Si3Ge (P-4m2) with O on 6.25% of the Ge sites (7.5×10²⁰ cm⁻³), ordered alloy, periodic array of neutral dopants, at the undoped r2SCAN lattice, site symmetry mm2, no spin-orbit coupling by TASK on r2SCAN geometries (remark: not checked against measurements) -> Ec(0.33 of Γ→Z) − E_CBM in the undoped host 0.254 eV, change on doping in the energy of the conduction valley at 0.33 of the way from Γ to Z relative to the band edge -0.254 eV
Se-substituted Si3Ge (P-4m2, 6.25% of Ge atoms replaced, dopant density 7.5×10²⁰ cm⁻³), ordered alloy, periodic array of neutral dopants, at the undoped r2SCAN lattice, no spin-orbit coupling by TASK on r2SCAN geometries (remark: not checked against measurements; its carriers are neither clearly free nor bound) -> Ec(0.33 of Γ→Z) − E_CBM in the undoped host 0.254 eV
Te-substituted Si3Ge (P-4m2, 0.521% of Si atoms replaced, dopant density 1.9×10²⁰ cm⁻³), ordered alloy, periodic array of neutral dopants, site beside 2 Si and 2 Ge, at the undoped r2SCAN lattice, site symmetry mm2, no spin-orbit coupling by LAK on r2SCAN geometries (remark: not checked against measurements; another form is close in energy, and other methods may prefer it) -> Ec(0.33 of Γ→Z) − E_CBM in the undoped host 0.156 eV, change on doping in the energy of the conduction valley at 0.33 of the way from Γ to Z relative to the band edge 0.002 eV